Simulation summary

Crystal & Theory & Interface energy [J/m²] \\
\hline
silver/Cd₂SeTe (001) interface & r2SCAN & 0.574 \\